SiO2(101) surface (α-cristobalite) bearing 4.9 OH/nm² as single silanols, reaction O-H* + Ni(dmamp)2 → O-Ni(dmamp)* + Hdmamp (first ligand exchange; dmamp = 1-dimethylamino-2-methyl-2-propoxo), in-plane supercell area 1.63 nm² by ωB97M-V//r2SCAN+rVV10 (remark: r2SCAN+rVV10 missed its lab check on barriers; a higher saddle may lie on the way; a lower path may exist; a spin crossing wasn't calculated) -> activation barrier relative to the adsorbed state 0.36 eV, transition state energy with respect to the isolated reactants -1.50 eV, activation energy of the reverse reaction starting from the adsorbed products 0.23 eV, energetic span of the reaction path, desorption included (largest rise from any state to a later one) 1.36 eV